Calculated properties

Within r2SCAN+rVV10 shifted to the HSE06 gap, C11H12N2O (P2_1) is found to have a b-axis refractive index at 589 nm of 1.62, a real part of the refractive index for E ∥ a at 589 nm of 1.83 and a refractive index along c* at a wavelength of 589 nm of 1.90.
Ni2TiSc2 (P4/mbm) was studied in DFT (r2SCAN), where its imaginary dielectric function ε2 (interband only) at 0.5 eV equals 55, its imaginary dielectric function ε2 (interband only) at 0.75 eV equals 43, its imaginary dielectric function ε2 (interband only) at 1 eV equals 37, its imaginary dielectric function ε2 (interband only) at 1.25 eV equals 32, its imaginary dielectric function ε2 (interband only) at 1.5 eV equals 26 and its imaginary dielectric function ε2 (interband only) at 2 eV equals 19.
Within r2SCAN+rVV10, Ta2Tl4S11 (P-1) is found to have a mh* at 7° from [11−1] of 0.98 mₑ, a mh* at 11° from [111] of 2.1 mₑ and a mh* at 7° from [1−10] of 5.8 mₑ.
Ba2InBiAs (P21/m) was studied in r2SCAN+rVV10, where its density of states at the Fermi energy including spin-orbit interaction equals 0.55 per eV per atom.
Within DFT (r2SCAN), Y3GaAl3 (Imm2) is found to have a mean Bader basin volume V_Bader of Y of 18.4 Å3, a mean Bader basin volume V_Bader of Ga of 29.4 Å3 and a mean Bader basin volume V_Bader of Al of 25.3 Å3.
Within DFT (r2SCAN), YScSe2 (R-3m) is found to have a reflectivity at 450 nm of 12 %, a reflectivity at 550 nm of 47 %, a reflectivity at 633 nm of 67 % and a reflectivity at 650 nm of 70 %.
inverse weberite MnVF5·2H2O was studied in hybrid DFT (HSE06), where its calculated smallest valence-to-conduction band separation at the same k-point equals 3.55 eV.
Bi4Pt3 (C2/m) was studied in DFT (r2SCAN), where its unscreened free-carrier plasma energy ħω_p equals 4.91 eV, its smallest principal value of unscreened ħω_p equals 3.85 eV, its position of the lowest plasmon resonance equals 14.32 eV, its Q_LSP (−ε′/ε″) at 633 nm equals 0.59, its total solar absorptance of an opaque surface equals 32 % and its T_lum (film thickness 10 nm) equals 22 %.
Within DFT (r2SCAN), MgCaSr6 (I4/mmm) is found to have a magnetic polarization J of 0.050 T and a spin polarization P at the Fermi energy of -12 %.
Mg2PtGa8 (P4/mmm) was studied in DFT (r2SCAN), where its NN Pt–Ga separation equals 2.57 Å, its Ga–Ga nearest-neighbor distance equals 2.81 Å and its NN Mg–Ga separation equals 2.89 Å.
Within DFT (r2SCAN), Cu2BaBSe4 (I-42m) (remark: metallic, and in good metals electrons carry most of the heat) is found to have a bulk-to-shear modulus ratio of 2.61, a longitudinal elastic wave velocity (vl) of 4.05 km s⁻¹, a S-wave velocity VS of 2.04 km s⁻¹, an average acoustic velocity of 2.29 km s⁻¹, a TD of 245 K and a minimum lattice contribution to the thermal conductivity of 0.58 W m-1 K-1.
neodymium vanadate (NdVO4) (I4_1/amd) was studied in DFT (r2SCAN), where its electron effective mass equals 1.10 mₑ.
Mg2Pd4SnSb (R-3m) was studied in DFT (r2SCAN), where its reflectivity at 450 nm equals 42 %, its reflectivity at 550 nm equals 31 %, its reflectivity at 633 nm equals 27 % and its reflectivity at 650 nm equals 39 %.
Within r2SCAN+rVV10, GeVTe4 (Cmc2_1) is found to have a K0 of 28 GPa.
Within DFT (r2SCAN), Ga4AuNi3La2 (P-4m2) is found to have an EFG Vzz (La) of 4.44 ×10²¹ V/m², a lanthanum electric field gradient (EFG) asymmetry parameter of 0.05, a magnitude of e²qQ/h at the La site of 22.1 MHz and a La NQR frequency ν_NQR (highest line) of 4.74 MHz.
C14H6CaCuN2O8 (P2_1/c) was studied in r2SCAN+rVV10, where its magnetic polarization J equals 0.035 T.
SrAgAu (P-6m2) was studied in DFT (r2SCAN), where its EFG Vzz (Sr) equals -0.45 ×10²¹ V/m², its strontium electric field gradient (EFG) asymmetry parameter equals 0.00, its magnitude of e²qQ/h at the Sr site equals 3.34 MHz, its Sr NQR frequency ν_NQR (highest line) equals 0.556 MHz, its EFG Vzz (Ag) equals 10.0 ×10²¹ V/m² and its silver electric field gradient (EFG) asymmetry parameter equals 0.00.
Within hybrid DFT (HSE06), C17H10Br2O4S (P-1) is found to have a calculated band gap of 3.74 eV.
SnK4Br6 (R-3c) was studied in r2SCAN+rVV10, where its EFG Vzz (Sn) equals -0.66 ×10²¹ V/m², its tin electric field gradient (EFG) asymmetry parameter equals 0.00, its EFG Vzz (Br) equals 10.2 ×10²¹ V/m², its bromine electric field gradient (EFG) asymmetry parameter equals 0.27, its magnitude of e²qQ/h at the Br site equals 75.9 MHz and its Br NQR frequency ν_NQR (highest line) equals 38.4 MHz.
CsLuZnTeSe2 (Cmcm) was studied in r2SCAN+rVV10, where its NN Zn–Se separation equals 2.43 Å, its NN Zn–Te separation equals 2.68 Å, its NN Lu–Se separation equals 2.82 Å and its NN Cs–Se separation equals 3.63 Å.
C14 Be2Re was studied in DFT (r2SCAN), where its cell volume per atom equals 9.7 Å3/atom.
Mn2SrF6 (P-31m) was studied in r2SCAN+U, where its dE_g/dP equals -3.8 meV/GPa, its calculated volume deformation potential of the band gap aV equals 0.25 eV, its calculated rate of change of the minimum vertical gap with the natural logarithm of volume equals -0.19 eV, its d ln μ/d ln V of the magnetic moment μ equals 0.00 and its bulk modulus B equals 64.0 GPa.
Within DFT (r2SCAN), Cu6Ca2Ge5 (I4/mmm) is found to have an imaginary dielectric function ε2 (interband only) at 0.5 eV of 74, an imaginary dielectric function ε2 (interband only) at 0.75 eV of 44, an imaginary dielectric function ε2 (interband only) at 1 eV of 28, an imaginary dielectric function ε2 (interband only) at 1.25 eV of 18, an imaginary dielectric function ε2 (interband only) at 1.5 eV of 14 and an imaginary dielectric function ε2 (interband only) at 2 eV of 5.6.
Within r2SCAN+rVV10, MnMgTe2 (R3m) is found to have an effective mass of electrons in the (001) plane of 1.6 mₑ and an electron mass parallel to the c-axis of 7.2 mₑ.